Simulation summary

melt-quenched amorphous InGaZnO4 (quench rate 270 K/ps), In atom (bonded to 5 O; 3.62 Å from the defect) at an O vacancy holding two H (charge 0; as two H on metals; the missing O was bonded to 2 Ga and 1 Zn; nearest metals Zn at 1.8 Å, Ga at 2.0 Å, Ga at 2.2 Å, In at 3.6 Å and Zn at 3.7 Å) by r2SCAN (remark: such values missed their lab check, which had only other elements; a learned potential made the glass; includes a lasting rearrangement of the glass) -> nuclear quadrupole interaction constant C_Q(¹¹⁵In) -246 MHz, electric field gradient asymmetry parameter 0.65
glassy In2O3, In atom (bonded to 6 O; 3.83 Å from the defect) at interstitial H (charge -1; as H on metal; nearest metals In at 1.9 Å, In at 1.9 Å, In at 2.7 Å, In at 2.7 Å and In at 3.4 Å) by LAK on r2SCAN geometries (remark: such values missed their lab check, which had only other elements; a learned potential made the glass; usually not the lowest form at this charge; includes a lasting rearrangement of the glass) -> nuclear quadrupole interaction constant C_Q(¹¹⁵In) 245 MHz
amorphous In-Ga-Zn oxide (In:Ga:Zn = 10:1:1), In atom (bonded to 6 O; 3.90 Å from the defect) at an O vacancy holding one H (charge +1; as H on metal; the missing O was bonded to 4 In; nearest metals In at 2.1 Å, In at 2.2 Å, In at 2.3 Å, In at 2.6 Å and In at 3.5 Å) by r2SCAN (remark: such values missed their lab check, which had only other elements; a learned potential made the glass) -> nuclear quadrupole interaction constant C_Q(¹¹⁵In) 202 MHz, electric field gradient asymmetry parameter 0.71
amorphous InZnO_x (In/Zn = 1/1), In atom (bonded to 5 O; to 6 O without the defect; 2.59 Å from the defect) at an O vacancy holding two H (charge +2; as one H on metal and a hydroxyl; the missing O was bonded to 4 In; nearest metals In at 2.0 Å, In at 2.1 Å, In at 2.4 Å, In at 2.6 Å and In at 3.5 Å) by LAK on r2SCAN geometries (remark: such values missed their lab check, which had only other elements; a learned potential made the glass; the sign means little, as η is near 1) -> nuclear quadrupole interaction constant C_Q(¹¹⁵In) 174 MHz
a-InGaZnO (In:Ga:Zn = 3:1:1), In atom (with a share of the trapped electrons; neighbours O at 2.08, 2.16 and 2.18 Å; nearest metal Ga at 2.69 Å; 3.93 Å from the defect) at interstitial H (charge -1; as a hydroxyl; nearest metals In at 2.4 Å, In at 2.5 Å, In at 2.9 Å, Ga at 2.9 Å and Ga at 3.3 Å) by LAK on r2SCAN geometries (remark: such values missed their lab check, which had only other elements; a learned potential made the glass; metals trap two of the electrons, and in HSE06 such forms are almost never as stable as charge +1) -> nuclear quadrupole interaction constant C_Q(¹¹⁵In) -294 MHz, electric field gradient asymmetry parameter 0.73
a-InGaZnO (In:Ga:Zn = 5:1:6), In atom (bonded to 6 O at 2.08 to 2.24 Å), defect-free quenched configuration #3 by r2SCAN (remark: such values missed their lab check, which had only other elements; a learned potential made the glass) -> nuclear quadrupole interaction constant C_Q(¹¹⁵In) -87 MHz, electric field gradient asymmetry parameter 0.46
a-InGaZnO (In:Ga:Zn = 4:2:3), In atom (bonded to 6 O; 2.95 Å from the defect) at interstitial H (charge -1; as a hydroxyl; nearest metals Zn at 2.4 Å, In at 2.6 Å, In at 2.6 Å, In at 3.0 Å and In at 3.0 Å) by LAK on r2SCAN geometries (remark: such values missed their lab check, which had only other elements; a learned potential made the glass; it may ionize in a larger cell; metals trap two of the electrons, and in HSE06 such forms are almost never as stable as charge +1; includes a lasting rearrangement of the glass; the sign means little, as η is near 1) -> nuclear quadrupole interaction constant C_Q(¹¹⁵In) 64 MHz
a-InGaZnO (In:Ga:Zn = 1:1:2), In atom (bonded to 5 O; 2.46 Å from the defect) at interstitial H (charge -1; as a hydroxyl; nearest metals Zn at 2.3 Å, In at 2.5 Å, In at 2.8 Å, Zn at 2.8 Å and Ga at 3.1 Å) by HSE06 on r2SCAN geometries (remark: such values missed their lab check, which had only other elements; a learned potential made the glass; it may ionize in a larger cell; metals trap two of the electrons, and in HSE06 such forms are almost never as stable as charge +1; includes a lasting rearrangement of the glass) -> nuclear quadrupole interaction constant C_Q(¹¹⁵In) 286 MHz